Compound, Space group, Case, Theory, Remark, Substitutional energy [eV]
triclinic Al₈Ga₂V, "P1̄, no. 2", "Tl-for-Ga substitution (Tl_{Ga}), 1 of 6 replaced", PBEsol, -, 1.19
monoclinic Sc₂SrTe₄, "P2₁/m, no. 11", "Ag-for-Sr substitution (Ag_{Sr}), 1 of 4 replaced", BEEF-vdW, doubtful: it includes the strain energy of another functional's geometry, 3.88
hexagonal SSc, "P6₃/mmc, no. 194", "Y-for-Sc substitution (Y_{Sc}), 1 of 18 replaced", PBEsol, -, 0.11
triclinic GeSc₅Te₅, "P1̄, no. 2", "Br-for-Te substitution (Br_{Te}) (site 3 of 3), 1 of 15 replaced", r²SCAN, -, -0.16
cubic LaRu₄Y, "F4̄3m, no. 216", "Mn-for-Ru substitution (Mn_{Ru}), 1 of 16 replaced", PBEsol, -, -0.08
NiAs-type TiSe, P63/mmc, "Nb substituting for Ti, 1 in 18", r2SCAN+rVV10, -, 1.00
cubic AgHfInPd, "F4̄3m, no. 216", "Cd-for-In substitution (Cd_{In}), 1 of 8 replaced", vdW-DF, doubtful: it includes the strain energy of another functional's geometry, -0.10
Ag2SnSiTe4, Fmm2, "Al substituting for Sn, 1 in 4", HSE06, doubtful: it includes the strain energy of another functional's geometry, 0.16
monoclinic CN₄Si₂, "Pc, no. 7", "Se-for-Si substitution (Se_{Si}), 1 of 8 replaced", PBEsol, doubtful: it relaxed to a cell whose proportions differ from the given one's by over 8%, 6.33
C15 Cr₂Nb, "Fd3̄m, no. 227", "Cu-for-Cr substitution (Cu_{Cr}), 1 of 16 replaced", LAK, doubtful: it includes the strain energy of another functional's geometry, 0.19
SnS2, R-3m, "Hf substituting for Sn (site 2 of 2), 1 in 12", MACE-MPA-0+D3(BJ) (machine-learned potential), -, -3.14
D022 NbPd₃, -, "Pb-for-Nb substitution (Pb_{Nb}), 1 of 9 replaced", r2SCAN+SOC, doubtful: it includes the strain energy of another functional's geometry, 0.93
211 MAX phase AlCNb₂, -, "Br-for-C substitution (Br_{C}), 1 of 8 replaced", PET-MAD-S 1.6 (machine-learned potential), -, 5.73
monoclinic Mo₂NbTe₈W, "Pm, no. 6", "Sb-for-Te substitution (Sb_{Te}) (site 7 of 8), 1 of 32 replaced", MS1, doubtful: it includes the strain energy of another functional's geometry, 0.58
TaWSSe3, P-3m1, "I substituting for Se (site 2 of 3), 1 in 18", HSE06+D3(BJ), -, 0.08
orthorhombic CuHfS₃Tl, "Cmcm, no. 63", "Ta-for-Hf substitution (Ta_{Hf}), 1 of 6 replaced", PBEsol, -, 2.28
tetragonal Ni₂PdSi₃, "P4mm, no. 99", "Sb-for-Si substitution (Sb_{Si}) (site 1 of 6), 1 of 24 replaced", PBEsol, -, 2.01
Zr2TaSiC4, P3m1, "Ga substituting for Si, 1 in 4", PBEsol, -, 0.32
trigonal PtTe₂, "P3̄m1, no. 164", "Sb-for-Pt substitution (Sb_{Pt}), 1 of 9 replaced", LDA, doubtful: it includes the strain energy of another functional's geometry, 1.65
orthorhombic Ge₄NiPt₃Ti₄, "Amm2, no. 38", "Sb-for-Ge substitution (Sb_{Ge}) (next to 4 Pt), 1 of 8 replaced", AM05, doubtful: it includes the strain energy of another functional's geometry, 0.84
orthorhombic IrNb, "Pmma, no. 51", "Ti-for-Ir substitution (Ti_{Ir}) (site 1 of 2), 1 of 12 replaced", PET-MAD-S 1.6 (machine-learned potential), -, 1.52
Ca2Ag, I4/mmm, "Au substituting for Ag, 1 in 9", r2SCAN+SOC, -, -1.23
orthorhombic B₄Nb₃Ti, "Pmm2, no. 25", "Ga-for-B substitution (Ga_{B}) (site 4 of 4), 1 of 16 replaced", HSE06, -, 2.45
monoclinic CaSe₄Y₂, "P2/m, no. 10", "P-for-Se substitution (P_{Se}) (5-fold site), 1 of 16 replaced", HSE06, doubtful: it includes the strain energy of another functional's geometry, 2.81